Calculated properties

With linear response in PBEsol, we obtain for MoTc2Al (Fm-3m) an electron-phonon interaction constant λ of 0.49. With linear response in PBEsol, we obtain for CuAu5 (P-62m) an electron-phonon interaction constant λ of 0.22. With linear response in PBEsol, we obtain for PdAuSb2 (P-3m1) an electron-phonon interaction constant λ of 0.53. With linear response in PBEsol, we obtain for CaAl4 (I4/mmm) an electron-phonon interaction constant λ of 0.44. With linear response in PBEsol, we obtain for RaAc3 (Pm-3m) an electron-phonon interaction constant λ of 1.14. With linear response in PBEsol, we obtain for LaIrGe (I41md) an electron-phonon interaction constant λ of 0.68. Calculations on Zr2CSe MAX phase with linear response in PBEsol yield an electron-phonon interaction constant λ of 0.12. With linear response in PBEsol, we obtain for Li2MgZn (F-43m) an electron-phonon interaction constant λ of 0.42. With linear response in PBEsol, we obtain for Ti3O (P-31m) an electron-phonon interaction constant λ of 0.47. Calculations on AgTaS2 (P-6m2) with linear response in PBEsol yield an electron-phonon interaction constant λ of 0.63. Calculations on C15 HfW2 (Fd-3m) with linear response in PBEsol yield an electron-phonon interaction constant λ of 0.21. Calculations on Zr2NbCuZn2 (P4/mmm) with linear response in PBEsol yield an electron-phonon interaction constant λ of 0.62. With linear response in PBEsol, we obtain for Zr6PdSb2 (P-62m) an electron-phonon interaction constant λ of 0.38. Calculations on LuCoGa5 (P4/mmm) with linear response in PBEsol yield an electron-phonon interaction constant λ of 0.25. With linear response in PBEsol, we obtain for ScTiN2 (I4_1/amd) an electron-phonon interaction constant λ of 0.51. With linear response in PBEsol, we obtain for ZrBi2 (I4/mcm) an electron-phonon interaction constant λ of 0.17. With linear response in PBEsol, we obtain for Ac3PdPt2Sn3 (P-62m) an electron-phonon interaction constant λ of 0.26. With linear response in PBEsol, we obtain for Lu2CuSi3 (Imm2) an electron-phonon interaction constant λ of 0.30. With linear response in PBEsol, we obtain for LiC (Cmcm) an electron-phonon interaction constant λ of 0.58. Calculations on BaCuSi (P63/mmc) with linear response in PBEsol yield an electron-phonon interaction constant λ of 0.50. With linear response in PBEsol, we obtain for BaRh2P2 (I4/mmm) an electron-phonon interaction constant λ of 0.49. Calculations on Y2Pt2Tl (P4/mbm) with linear response in PBEsol yield an electron-phonon interaction constant λ of 0.56. Calculations on ScMgIr2 (Fm-3m) with linear response in PBEsol yield an electron-phonon interaction constant λ of 0.17. With linear response in PBEsol, we obtain for TaNb3 (Fm-3m) an electron-phonon interaction constant λ of 1.17. With linear response in PBEsol, we obtain for MoSi2-type Ti2Pd an electron-phonon interaction constant λ of 0.29. Calculations on ThBC (C2/m) with linear response in PBEsol yield an electron-phonon interaction constant λ of 0.60. Calculations on BaZnIn3 (I4mm) with linear response in PBEsol yield an electron-phonon interaction constant λ of 0.41. Calculations on LuThNH3 (P3m1) with linear response in r²SCAN yield an electron-phonon interaction constant λ of 1.85. Calculations on PbAs (Fm-3m) with linear response in PBEsol yield an electron-phonon interaction constant λ of 0.61. With linear response in PBEsol, we obtain for LuAgBi2 (P4/nmm) an electron-phonon interaction constant λ of 0.36. Calculations on BaPdSb (P-6m2) with linear response in PBEsol yield an electron-phonon interaction constant λ of 0.51. Calculations on MgRhSb (F-43m) with linear response in r²SCAN yield an electron-phonon interaction constant λ of 0.51.